fragmentation of a free FeH molecule into the Fe⁻ anion and atomic hydrogen upon electron capture / CCSD(T)//ωB97X-D3(BJ) (remark: not checked against measurements; spin-contaminated) / thermochemical threshold energy at 0 K: 1.85 eV
gas-phase ion-pair formation e⁻ + Ru(allyl)I(CO) → RuI(CO)⁻ + allyl⁺ + e⁻ / r²SCAN-D4//ωB97X-D3(BJ) (remark: not checked against measurements) / thermochemical threshold energy at 0 K: 8.95 eV
the gas-phase ion-pair formation e⁻ + AlH3(NEtMe2) → AlH3⁻ + NEtMe2⁺ + e⁻ / PBE0-D3(BJ)//ωB97X-D3(BJ) (remark: not checked against measurements) / thermochemical threshold energy at 0 K: 8.29 eV
gas-phase dissociative ionization e⁻ + HfF4(NMe3) → HfF4⁺ + NMe3 + 2 e⁻ / PBE0-D3(BJ)//ωB97X-D3(BJ) (remark: not checked against measurements) / thermochemical threshold energy at 0 K: 15.01 eV
gas-phase dissociative ionization e⁻ + Sn(tBu)(NMe2) → Sn(tBu) + NMe2⁺ + 2 e⁻ / ωB97M-V//ωB97X-D3(BJ) (remark: not checked against measurements; a ground state's spin is unsure; the ion is taken intact, though it has a lower isomer) / thermochemical threshold energy at 0 K: 11.44 eV
the gas-phase dissociative electron attachment e⁻ + RhF(OH) → Rh(OH)⁻ + F / ωB97M-V//ωB97X-D3(BJ) (remark: not checked against measurements; a ground state's spin is unsure; spin-contaminated) / thermochemical threshold energy at 0 K: 3.38 eV
gas-phase electron-impact dissociative ionization (CF3)2CHOH + e⁻ → OH⁺ + CF3CHCF3 + 2e⁻, parent molecule: hexafluoroisopropanol / r²SCAN-D4//ωB97X-D3(BJ) / thermochemical threshold energy at 0 K: 16.77 eV
gas-phase ion-pair formation e⁻ + SnMe3(CH2Ph) → SnMe3⁺ + CH2Ph⁻ + e⁻ / B2GP-PLYP-D3(BJ)//ωB97X-D3(BJ) (remark: not checked against measurements) / thermochemical threshold energy at 0 K: 8.01 eV
SiH3⁻ formation from gaseous Si3H8 by electron-induced ion-pair dissociation, leaving Si2H5⁺ / r²SCAN-D4//ωB97X-D3(BJ) (remark: not checked against measurements) / thermochemical threshold energy at 0 K: 9.54 eV
NCO⁻ formation from gaseous NbCl4(NCO) by electron-induced ion-pair dissociation, leaving NbCl4⁺ / B2GP-PLYP-D3(BJ)//ωB97X-D3(BJ) (remark: not checked against measurements) / thermochemical threshold energy at 0 K: 7.47 eV
gas-phase reaction e + ZrH2Cl2 → ZrHCl2 + H⁺ + 2e / r²SCAN-D4//ωB97X-D3(BJ) (remark: not checked against measurements) / thermochemical threshold energy at 0 K: 16.53 eV
gas-phase dissociative electron attachment e⁻ + ZnMe(nBu) → Zn(nBu) + CH3⁻ / CCSD(T)//ωB97X-D3(BJ) (remark: not checked against measurements) / thermochemical threshold energy at 0 K: 3.12 eV
gas-phase reaction e + CrOBr → CrBr + O⁺ + 2e / PBE0-D3(BJ)//ωB97X-D3(BJ) (remark: not checked against measurements) / thermochemical threshold energy at 0 K: 18.39 eV
gas-phase dissociative ionization e⁻ + AsHEt → AsEt + H⁺ + 2 e⁻ / B2GP-PLYP-D3(BJ)//ωB97X-D3(BJ) (remark: not checked against measurements) / thermochemical threshold energy at 0 K: 16.40 eV
gas-phase ion-pair formation e⁻ + SiH2(NHtBu) → SiH2⁻ + NHtBu⁺ (rearranged) + e⁻ / ωB97M-V//ωB97X-D3(BJ) (remark: not checked against measurements) / thermochemical threshold energy at 0 K: 7.05 eV
reaction IrFCl(g) + e⁻ → IrF⁺(g) + Cl(g) + 2e⁻ / r²SCAN-D4//ωB97X-D3(BJ) (remark: not checked against measurements) / thermochemical threshold energy at 0 K: 13.76 eV
gas-phase dissociative electron attachment e⁻ + BH2(NEtMe) → BH(NEtMe) + H⁻ / r²SCAN-D4//ωB97X-D3(BJ) (remark: not checked against measurements) / thermochemical threshold energy at 0 K: 3.61 eV
the gas-phase dissociative ionization e⁻ + GeCl2(OH2) → GeCl2 + H2O⁺ + 2 e⁻ / PBE0-D3(BJ)//ωB97X-D3(BJ) (remark: not checked against measurements) / thermochemical threshold energy at 0 K: 12.95 eV
the gas-phase dissociative ionization e⁻ + MoCl(OEt) → MoCl⁺ + OEt + 2 e⁻ / PBE0-D3(BJ)//ωB97X-D3(BJ) (remark: not checked against measurements; a structure keeps a stray imaginary mode) / thermochemical threshold energy at 0 K: 11.55 eV
gas-phase dissociative electron attachment e⁻ + Ga(allyl)Me2 → Ga(allyl)Me + CH3⁻ / r²SCAN-D4//ωB97X-D3(BJ) (remark: not checked against measurements) / thermochemical threshold energy at 0 K: 3.05 eV
gas-phase dissociative electron attachment e⁻ + Hf(NMe2)2(OEt) → Hf(NMe2)2 + OEt⁻ / B2GP-PLYP-D3(BJ)//ωB97X-D3(BJ) (remark: not checked against measurements) / thermochemical threshold energy at 0 K: 3.39 eV
TaBr + Br⁻ channel of DEA to gaseous TaBr2 / r²SCAN-D4//ωB97X-D3(BJ) (remark: not checked against measurements; includes a large, rough spin-orbit shift; a ground state's spin is unsure) / thermochemical threshold energy at 0 K: 1.50 eV
gas-phase electron-impact dissociative ionization AsO(OH)2 + e⁻ → OH⁺ + AsO(OH) + 2e⁻ / B2GP-PLYP-D3(BJ)//ωB97X-D3(BJ) (remark: not checked against measurements) / thermochemical threshold energy at 0 K: 14.30 eV
dissociative ionization of gaseous SiOCl(OH) to SiOCl⁺ + OH + 2e⁻ by electron impact / PBE0-D3(BJ)//ωB97X-D3(BJ) (remark: not checked against measurements) / thermochemical threshold energy at 0 K: 14.48 eV
reaction MoOS(g) + e⁻ → MoO⁺(g) + S(g) + 2e⁻ / ωB97M-V//ωB97X-D3(BJ) (remark: not checked against measurements; a ground state's spin is unsure) / thermochemical threshold energy at 0 K: 12.18 eV
gas-phase electron-impact dissociative ionization Mo(C2H4)(CO)2 + e⁻ → CO⁺ + Mo(C2H4)(CO) + 2e⁻ / ωB97M-V//ωB97X-D3(BJ) (remark: not checked against measurements; a ground state's spin is unsure) / thermochemical threshold energy at 0 K: 16.16 eV
reaction SiH2(NH2)(g) + e⁻ → SiH(NH2)⁺(g) + H(g) + 2e⁻ / ωB97M-V//ωB97X-D3(BJ) (remark: not checked against measurements) / thermochemical threshold energy at 0 K: 10.53 eV
gas-phase dissociative electron attachment e⁻ + VO(OiPr) → VO + OiPr⁻ / CCSD(T)//ωB97X-D3(BJ) (remark: not checked against measurements; some of this molecule's thresholds have a large triples correction) / thermochemical threshold energy at 0 K: 2.39 eV
the gas-phase ion-pair formation e⁻ + IrO2Br → IrOBr⁺ + O⁻ + e⁻ / CCSD(T)//ωB97X-D3(BJ) (remark: not checked against measurements; some of this molecule's thresholds have a large triples correction; spin-contaminated) / thermochemical threshold energy at 0 K: 13.48 eV
reaction WOCl4(OH2)(g) + e⁻ → WOCl4⁻(g) + H2O(g) / r²SCAN-D4//ωB97X-D3(BJ) (remark: not checked against measurements) / thermochemical threshold energy at 0 K: -2.76 eV
gas-phase dissociative ionization e⁻ + GaMe(NEt2) → Ga(NEt2)⁺ + CH3 + 2 e⁻ / B2GP-PLYP-D3(BJ)//ωB97X-D3(BJ) (remark: not checked against measurements) / thermochemical threshold energy at 0 K: 8.31 eV
OH⁻ formation from gaseous RhO(OH)2 by electron-induced ion-pair dissociation, leaving RhO(OH)⁺ / CCSD(T)//ωB97X-D3(BJ) (remark: not checked against measurements; some of this molecule's thresholds have a large triples correction; spin-contaminated) / thermochemical threshold energy at 0 K: 10.70 eV